DFT results

Crystal; Space group; Case; Functional; Calculated minimum vertical band gap [eV]
Mg3SSe2; Immm; +2% equibiaxial strain in (001); DD-RSH-CAM; 3.257
ordered Sc0.5In0.5N; R3m; +1.5% strain along [0001], no Poisson relaxation; rSCAN; 1.583